Calculated properties

Task: estimate the HSE06 result for a N_O center in HTeO3 (Pna21) (Wyckoff position 4a (0.23, 0.0, 0.68)).
Answer: transition level above valence band (+1/0) 0.75 eV, transition level below conduction band (+1/0) 3.21 eV, transition level above valence band (0/-1) 1.02 eV and transition level below conduction band (0/-1) 2.94 eV

Q: What does r²SCAN+rVV10 with HSE06 band edges give for a Mo_i center in WMoS4 (Amm2)?
A: The transition level above valence band (+2/+1) is 0.27 eV, the transition level below conduction band (+2/+1) is 1.26 eV, the transition level above valence band (+1/0) is 0.95 eV, the transition level below conduction band (+1/0) is 0.58 eV, the transition level above valence band (0/-1) is 1.27 eV and the transition level below conduction band (0/-1) is 0.26 eV.

Q: What does r²SCAN+rVV10 with HSE06 band edges give for a Co_Mo center in 2H-MoTe2?
A: The transition level above valence band (+1/0) is 0.35 eV, the transition level below conduction band (+1/0) is 0.83 eV, the transition level above valence band (0/-1) is 0.76 eV, the transition level below conduction band (0/-1) is 0.42 eV, the transition level above valence band (-1/-2) is 1.14 eV and the transition level below conduction band (-1/-2) is 0.04 eV.

Task: estimate the r2SCAN result for N on O's site next to a vacancy of Y in cubic Y2O3 (Ia-3) (remark: N_O–v_Y(-4) may not be converged).
Answer: transition level above valence band (-3/-4) 3.28 eV

Task: estimate the r²SCAN+rVV10 with HSE06 band edges result for a Va_W center in WSeS (P-3m1).
Answer: transition level above valence band (0/-1) 0.44 eV, transition level below conduction band (0/-1) 0.95 eV, transition level above valence band (-1/-2) 0.94 eV, transition level below conduction band (-1/-2) 0.45 eV, transition level above valence band (-2/-3) 1.39 eV and transition level below conduction band (-2/-3) 0.00 eV

Task: estimate the r²SCAN+rVV10 with HSE06 band edges result for a Ba_Cs center in CsErZnSe3 (Cmcm) (remark: 4f levels left out).
Answer: transition level above valence band (+1/-1) 2.71 eV and transition level below conduction band (+1/-1) 0.33 eV

Q: What does r²SCAN with HSE06 band edges give for a Cl_F center in alpha-PbO2-type MgF2?
A: The transition level above valence band (+2/+1) is 0.59 eV, the transition level below conduction band (+2/+1) is 9.07 eV, the transition level above valence band (+1/0) is 2.06 eV and the transition level below conduction band (+1/0) is 7.60 eV.

Task: estimate the r²SCAN with HSE06 band edges result for a Va_Si center in BeSiP2 (I-42d) (remark: further charges may be stable).
Answer: transition level above valence band (+2/+1) 0.35 eV, transition level below conduction band (+2/+1) 1.53 eV, transition level above valence band (+1/0) 0.93 eV and transition level below conduction band (+1/0) 0.94 eV

Q: What does PBE0 give for the Al_Ge-Si_Ge associate in alpha-quartz GeO2?
A: The transition level above valence band (+1/0) is 0.84 eV and the transition level above valence band (0/-1) is 1.89 eV.

Task: estimate the HSE06 result for a Sn_Bi center in BaBi2B4O10 (P21/c) (reduced coordinates (0.27, 0.65, 0.63), position 4e).
Answer: transition level above valence band (+1/0) 2.11 eV, transition level below conduction band (+1/0) 2.59 eV, transition level above valence band (0/-1) 2.30 eV and transition level below conduction band (0/-1) 2.40 eV

Task: estimate the DD-RSH-CAM result for a Tm_Zn center in CsTmZnTe3 (Cmcm) (remark: further charges may be stable; 4f levels left out).
Answer: transition level above valence band (+1/0) 2.01 eV and transition level below conduction band (+1/0) 0.45 eV

Q: What does r²SCAN with HSE06 band edges give for V vacancy in brannerite-type ZnV2O6 (C2/m) (remark: further charges may be stable)?
A: The transition level above valence band (+1/0) is 1.27 eV, the transition level below conduction band (+1/0) is 2.55 eV, the transition level above valence band (0/-1) is 1.45 eV, the transition level below conduction band (0/-1) is 2.37 eV, the transition level above valence band (-1/-5) is 2.51 eV and the transition level below conduction band (-1/-5) is 1.31 eV.

Task: estimate the HSE06 result for a Si_Al center in CuZn2AlSe4 (I-42m) (remark: further charges may be stable).
Answer: transition level above valence band (+1/-1) 2.12 eV and transition level below conduction band (+1/-1) 0.11 eV

Q: What does HSE06 give for a Mg_Al center in GaAlN2 (P3m1) (remark: further charges may be stable)?
A: The transition level above valence band (0/-1) is 0.41 eV and the transition level below conduction band (0/-1) is 3.80 eV.

Task: estimate the HSE06 result for a H_i center in WOF4 (I4) (remark: further charges may be stable).
Answer: transition level above valence band (+1/0) 4.83 eV and transition level below conduction band (+1/0) 1.45 eV

Q: What does HSE06 give for O on N's site in alpha-TiNBr (Pmmn) (remark: further charges may be stable)?
A: The transition level above valence band (+1/0) is 1.59 eV and the transition level below conduction band (+1/0) is 0.01 eV.